Simulation summary

Al2 Rh1 Ti1 in P4mm, no. 99 was studied in PBEsol+DMFT, where its largest lasting moment of a d shell in the paramagnet equals 0.206 μB, its largest instantaneous moment of a d shell equals 1.644 μB and its mass enhancement of the quasiparticles equals 1.159.

Ba3 Ni4 Pt4 Sr1 in Pmm2, no. 25 was studied in MACE-MPA-0 (machine-learned potential), where its bulk modulus equals 80 GPa.